non-crystalline InGaZnO4, O atom (bonded to 3 Ga and 1 Zn; 3.68 Å from the defect) at an O vacancy holding two H (charge 0; as two H on metals; the missing O was bonded to 2 In, 1 Ga and 1 Zn; nearest metals Ga at 2.1 Å, In at 2.2 Å, Zn at 2.3 Å, In at 2.5 Å and Zn at 3.2 Å)
functional: HSE06 on r2SCAN geometries
remark: such values missed their lab check; a learned potential made the glass
oxygen-17 quadrupolar coupling C_Q: -3.27 MHz